Crystal, Symmetry, Functional, Remark, Energy of mixing from PdCu and ZnCu in the Pm-3m structure [meV/atom]
ZnPdCu2, P4/mmm, DFT (r2SCAN), doubtful: the cell and its end members may not have kept one structure, -157.4